DFT results

## Cd₅Se₄Te₂Zn (Cm, No. 8)
DFT (r2SCAN) results
electron effective mass m*: 0.10 m_e

## CsRbNa2Se2 (P4mm)
DFT (r2SCAN) results
average lattice thermal conductivity at 300 K: 1.060 W m-1 K-1
κph(300 K) perpendicular to the c axis: 1.203 W m-1 K-1
lattice thermal conductivity parallel to c (300 K): 0.774 W m-1 K-1
isotropic average of the lattice thermal conductivity tensor at 300 K in the absence of isotopic disorder: 1.064 W m-1 K-1

## chalcopyrite MgP₂Sn
r2SCANh results
computed direct band gap: 2.249 eV

## Cl₆Na₂Ru (R3̄, No. 148), constrained to the Na₂RuBr₆ lattice
DFT-PBEsol results
D(E) averaged from about 0.2 eV below to about 0.2 eV above EF: 0.757 states/eV per atom
spin polarization near EF: -100 %
highest spin moment of any atom: 1.520 Bohr magnetons

## AlGa₅P₄Sb₂ (Pmm2, No. 25), -0.75% equibiaxial strain in (001)
MACE-MPA-0 (machine-learned potential) results
E(ε) − E(0): 0.788 meV/atom
avg. in-plane stress (+ = tension): -0.721 GPa

## NaAg2InCl6 (R3), -1.5% biaxial strain in the (0001) plane
DFT (r2SCAN) results
out-of-plane strain ε⊥ for the (0001) orientation: 2.007 %

## RbO2Cl (Cmcm)
N12-SX results
computed direct band gap: 4.863 eV

## CZn₂ (P6₃/mmc, No. 194)
LAK results
remark: doubtful: it includes the strain energy of another functional's geometry
formation energy per atom: 0.89 eV per atom

## AsPdY (F4̄3m, No. 216)
DFT-PBEsol results
c44: 45.95 GPa
ν_VRH: 0.333
isotropic aggregate VP: 4.701 km s⁻¹
transverse wave speed cT in a polycrystalline solid: 2.354 km s⁻¹
ΘD (elastic): 286.1 K

## Ru₃Sc₂Sn (Cmmm, No. 65)
OFR2 results
formation energy per atom: -0.49 eV per atom

## Al₄As₄BSb (Imm2, No. 44)
evGW0@r2SCAN results
computed energy band gap: 1.34 eV

## Hf₂OTi₂ (P3̄m1, No. 164)
DFT (r2SCAN) results
D(E) averaged from about 0.2 eV below to about 0.2 eV above EF: 0.757 states/eV per atom